wurtzite-stannite Cu₂ZnSnS₄, I substituting for S (site 3 of 3), 1 in 16; PBEsol; largest single-site spin moment (m_max) 0.115 Bohr magnetons
ScInO (R3̄m), (112̄0) facet, 10.3 Å film; PBEsol; γ_surf 0.95 J m-2